DFT results

## amorphous Si67La33 oxide
r2SCAN+rVV10 results
remark: a learned potential made the glass
mass density (ρ): 3.910 g/cc
modulus of elasticity: 73.1 GPa
mean cationic coordination number ⟨CN⟩: 5.05
average bond distance: 2.049 Å
E_form: -3.26 eV/atom

## melt-quenched amorphous indium zinc aluminum oxide (In₀.₈₁Zn₀.₁₂Al₀.₀₇O₁.₄₄)
r2SCAN with HSE06's shift results
remark: a learned potential made the glass
refractive index at 633 nm: 2.126

## melt-quenched amorphous IGTO (Sn:In:Ga = 80:15:5)
r2SCAN with HSE06's shift results
remark: a learned potential made the glass
refractive index at 633 nm: 2.094

## melt-quenched amorphous tantalum silicon titanium oxide (Si/(Ta+Si+Ti) = 0.19, Ti/(Ta+Si+Ti) = 0.17)
DFT-r2SCAN results
remark: a learned potential made the glass
ε(0): 14.4

## amorphous Si62Al27Ca11 oxynitride with 37% N
DFT-r2SCAN results
remark: a learned potential made the glass
ε(0): 8.17

## melt-quenched amorphous aluminum yttrium silicon oxide (Y/(Al+Y+Si) = 0.29, Si/(Al+Y+Si) = 0.13)
DFT-r2SCAN results
remark: a learned potential made the glass
ε(0): 9.77

## melt-quenched amorphous tin aluminum oxide (Al/(Sn+Al) = 0.31)
r2SCAN+rVV10 results
remark: a learned potential made the glass
mass density (ρ): 5.857 g/cc
modulus of elasticity: 149 GPa
mean cationic coordination number ⟨CN⟩: 5.58
average bond distance: 2.005 Å
E_form: -2.13 eV/atom

## melt-quenched amorphous silicon strontium yttrium oxide (Sr/(Si+Sr+Y) = 0.13, Y/(Si+Sr+Y) = 0.13)
r2SCAN with HSE06's shift results
remark: a learned potential made the glass
theoretical Tauc band gap: 6.69 eV
refractive index at 633 nm: 1.582

## melt-quenched amorphous silicon aluminum zinc oxide (Al/(Si+Al+Zn) = 0.25, Zn/(Si+Al+Zn) = 0.22)
r2SCAN with HSE06's shift results
remark: a learned potential made the glass
theoretical Tauc band gap: 4.92 eV
refractive index at 633 nm: 1.576

## amorphous As28Ge5Se67
DFT-r2SCAN results
remark: a learned potential made the glass
ε(0): 10.6

## melt-quenched amorphous titanium barium oxide (Ti₀.₈₄Ba₀.₁₆O₁.₈₄)
r2SCAN+rVV10 results
remark: a learned potential made the glass
mass density (ρ): 4.212 g/cc
modulus of elasticity: 95.8 GPa
mean cationic coordination number ⟨CN⟩: 6.10
average bond distance: 2.153 Å
E_form: -3.34 eV/atom

## melt-quenched amorphous Te-Sb-Se (32 at.% Sb and 18 at.% Se, balance Te)
r2SCAN with HSE06's shift results
remark: a learned potential made the glass; this method failed a lab check: Tauc gap, between like materials
theoretical Tauc band gap: 0.650 eV